| formula | space group | functional | average volume per atom [Å³/atom] |
|---|---|---|---|
| AgSn₂ | Fm-3m | r²SCAN+SOC | 25.4 |
| ordered AlAs₀.₈Sb₀.₂ | I-4m2 | r²SCAN | 24.1 |